Simulation summary

Crystal, Symmetry, Case, Theory, Remark, Result, experiment
GaTe (gallium monotelluride), -, "Te_{Ga}⁰ defect (site 3 of 3) in a sheet, periodic cell with 36 atoms", GGA-PBE, doubtful, VBM depth below vacuum 4.69 eV, -
CaN2 (calcium pernitride), I4/mmm, "(100) slab, slab thickness = 10.6 Å", GGA-PBEsol, -, ⟨dNN⟩ 1.613 Å; slab thickness between the outermost nuclei 9.066 Å; minimum interatomic distance 1.206 Å, -
HgZnO2, P3m1, "(11-20) surface, 5.0 Å film", PBE+D3, -, VBM depth below vacuum 5.75 eV, -
Sr2HfRuO6, I4/m, "V_{Sr}⁰ defect, periodic cell with 30 atoms", GGA-PBE, doubtful, D(E) averaged from about 0.4 eV below to about 0.4 eV above EF 0.550 states/eV per atom; net spin magnetic moment per cell 0.000 μB; maximum local spin moment 0.001 μB, -
cadmium thiogallate (CdGa2S4), -, "P_{S} defect, substituted fraction x = 1/20", HSE06@PBE, -, computed electronic gap between occupied and empty levels 1.683 eV; net spin magnetic moment per cell 1 μB; maximum local spin moment 0.282 μB, -
FeAl2B6, R-3m, "Ge_{Al} defect, x_Ge = 25%", GGA-PBE, -, D(E) averaged from about 0.4 eV below to about 0.4 eV above EF 0.245 states/eV per atom; spin polarization near EF 16.43 %; net spin magnetic moment per cell 2.977 μB; maximum local spin moment 1.768 μB, -
(110) V2CN surface, P4/mmm, slab thickness = 8.3 Å, GGA-PBE, -, work function 3.96 eV, -
(001) cubic scandium(III) nitride surface, -, slab thickness = 9.0 Å, WC, -, work function 3.52 eV, -
MgCdZn2O4, Pm, "Mg_{i}⁰ defect, periodic cell with 32 atoms", GGA-PBEsol, -, maximum atomic displacement in the host lattice 1.149 Å, -
BiTe (bismuth monotelluride), P-3m1, "P_{Te} defect (site 2 of 3), substituted fraction x = 1/18", DFT-LDA, doubtful, substitution energy E_sub 1.20 eV, -
Hf3NbN4, C2/m, -, SevenNet-0 (machine-learned potential), -, bulk modulus B0 306 GPa, -
HfTa2Ge2Si4, C222, -, GGA-PBEsol, -, atomic volume 15.3 Å^3/atom, -
W3AlC2, P63/mmc, "Ga_{Al} defect, x_Ga = 16.7%", DFT-LDA, -, D(E) averaged from about 0.4 eV below to about 0.4 eV above EF 0.602 states/eV per atom, -
D03 Fe3Co, Fm-3m, -, PET-OMat-S (machine-learned potential), -, enthalpy of mixing ΔH_mix with respect to pure Im-3m iron and Im-3m cobalt -60.79 meV atom⁻¹, -
PbZnS2, R3m, -, PET-MAD-S 1.6 (machine-learned potential), -, bulk modulus B0 44 GPa, -
Ta3CN2, P-6m2, "V substituting for Ta (next to 6 N), 1 in 12", GGA-PBE, -, D(E) averaged from about 0.4 eV below to about 0.4 eV above EF 0.414 states/eV per atom, -
Si4Ge3C, P-43m, "Si_{C}⁰ defect, 32-atom cell, chemical potentials of the pure elements", PW91, doubtful: it includes the strain energy of another functional's geometry, E_form -1.70 eV, -
WMoSe4, P-6m2, "Bi_{W} defect, biaxial ε∥ = +2.4% on (0001), doping level 1/4", r²SCAN+rVV10, doubtful: it includes the strain energy of another functional's geometry, substitution energy E_sub 5.05 eV, -
(010) Li2TaNbO6 surface, Amm2, slab thickness = 13.1 Å, GGA-PBEsol, -, E_surf 0.19 J/m^2, -
HfZrS2TeSe, -, 2D sheet, GGA-PBE, -, ⟨dNN⟩ 2.636 Å; thickness between the outermost atoms 3.830 Å; a 7.557 Å; lattice constant b 13.04 Å; average bond length from Se to its 3 closest atoms 2.696 Å; average bond length from Te to its 3 closest atoms 2.900 Å, -
Hf3ZrN4, Pm-3m, "S_{N} defect (next to 4 Hf and 2 Zr), substituted fraction x = 1/16", SCAN, doubtful: it includes the strain energy of another functional's geometry, substitution energy E_sub 2.97 eV, -
Ga2CS, Cm, "ε_biaxial = +3.6%, strain plane (10-10) in the ordered-cell basis", HSE06@PBE, -, computed largest spacing between adjacent energy levels near the Fermi level 1.698 eV; computed electronic gap between occupied and empty levels 1.698 eV, -
ZnSiO3 (zinc metasilicate), R3c, -, rigid-ion Morse (force field), -, bulk modulus B0 190 GPa, "ZnSiO3 (ilmenite): bulk modulus = 216 GPa (K' assumed 4, static compression XRD)"
Fe (elemental iron), -, "(111)-oriented film, ≈8 Å thick, Fe → Mn substitution at the outermost Fe sites", GGA-PBE, -, net spin moment 2.81 μB/atom, -